We ran PBEsol on HSE06 geometries on Cr<sub>B</sub> in cubic BN (charge 0, spin 3/2, about C2v symmetry, nucleus: B with 4 N at 1.53 to 1.59 Å, 2.55 Å from the atom with the most spin, mean of 4 alike) and found that its isotropic component of the boron-11 hyperfine interaction is 4.41 MHz, its b(¹¹B) (A∥ = a + 2b) is 1.42 MHz, its ¹¹B nuclear quadrupole coupling eQV_zz/h is 0.32 MHz and its ∫(ρ↑ − ρ↓) dV over the atom's Voronoi cell is 0.013 electrons.